Hf4 Mg1 N5, (001) thin film, film thickness ~9 Å, {100}-oriented with respect to the parent cubic axes, Ca in place of the outermost Mg; r2SCAN; density of states within about 0.2 eV of the Fermi level: 0.198 states/eV per atom
ordered Cd₀.₄Zn₀.₆Te [Cm], Ga dopant on a Cd site (site 2 of 2), sublattice concentration 1/6; r2SCAN; net spin moment of the cell: 0.926 μB; largest spin moment on one atom: 0.219 μB
MgYAg6 [C2/m]; PBEsol; density of states within about 0.4 eV of the Fermi level: 0.383 states/eV per atom
Mg1 Zr2, (101̄1) thin film, thickness ~14 Å, In replacing the outermost Mg atoms; WC; density of states within about 0.2 eV of the Fermi level: 1.061 states/eV per atom
ScTiN [Pnma], (100) surface, 5.3 Å film; PBEsol (remark: doubtful: the cells may differ in a second way, such as a distortion that only some of them made, so their differences needn't come from the stated change); surface energy: 1.80 J/m²
Ag1 Au6 Ba2 Zn1(010) slab [C2/m], t_film = 10.3 Å; HSE12s; work function: 3.93 eV
Mo1 Nb4 Si3 [C2/c], W dopant on a Mo site, sublattice concentration 1/4; r2SCAN; density of states within about 0.4 eV of the Fermi level: 0.548 states/eV per atom
C1 Nb1 Se2 Ta1 [P3m1], isolated sheet, N = 2 layers; r2SCAN+D3(BJ); mean distance to the nearest neighbour: 2.386 Å; height between the outermost atoms: 14.89 Å; mean spacing of the layers: 9.026 Å
Mo1 S8 V1 W2 [Imm2], neutral S-site vacancy (site 2 of 4), supercell of 24 atoms; GFN1-xTB (tight binding) (remark: doubtful: it relaxed to a cell whose proportions differ from the given one's by over 8%); density of states within about 0.4 eV of the Fermi level: 0.572 states/eV per atom
Ag5 Sn1, (010) thin film, film thickness ~9 Å, {110}-oriented with respect to the parent cubic axes, Au in place of the outermost Ag; r2SCAN; work function: 4.68 eV
Pt3Cu2 [R-3m], (0001) surface, 10.8 Å film; r2SCAN; density of states within about 0.2 eV of the Fermi level: 0.773 states/eV per atom
Ca2CuO3 [Immm]; optB88-vdW; density of states within about 0.4 eV of the Fermi level: 0.129 states/eV per atom